Simulation summary

r²SCAN+rVV10 gives K5Te3 (I4/m, #87) a net moment of 0.0 μB/atom.
r2SCAN predicts that TaMnCu6S8 (F-43m, #216) has a bulk modulus of 43 GPa.
r2SCAN gives ordered Mg0.4Zn0.6Se0.2S0.8 (I-4m2, #119) an energy of formation of -1.2 eV/atom.
r2SCAN predicts that ordered Cd0.8Zn0.2S (R3m, #160) has a density of 4.64 g/cm³, an energy above competing phases of 24 meV/atom and a cohesive energy of 2.86 eV/atom.
Boltzmann equation in r²SCAN, with Ge's mass set to 118.7 gives chalcopyrite MgGeP2 (temperature: 300, grain: 20, mass of: Ge, mass: 118.7) a mean lattice thermal conductivity at 300 K by the Boltzmann equation in r2SCAN, with one element's mass changed of 19.94 W/(m K), a lattice thermal conductivity in its best direction at 300 K by the Boltzmann equation in r2SCAN, with one element's mass changed of 22.16 W/(m K), a lattice thermal conductivity in its worst direction at 300 K by the Boltzmann equation in r2SCAN, with one element's mass changed of 18.83 W/(m K), a ratio of the best direction's lattice thermal conductivity to the worst's at 300 K by the Boltzmann equation in r2SCAN, with one element's mass changed of 1.18, a mean lattice thermal conductivity with one isotope of each element at 300 K by the Boltzmann equation in r2SCAN, with one element's mass changed of 21.69 W/(m K) and a mean width of the phonons, as a share of their frequency, at 300 K by the Boltzmann equation in r2SCAN, with one element's mass changed of 0.70 %.
r²SCAN+rVV10 gives SnSr2 (Pnma, #62) a lattice thermal conductivity in its best direction at 300 K by the Boltzmann equation in r2SCAN of 1.21 W/(m K).
r2SCAN predicts that Ta4Sr5O15 (P-3m1, #164) has a net moment of 0.0 μB/atom.
HSE06 gives SnTi2O5 (Pmmn, #59) a volume of 14 Å³/atom.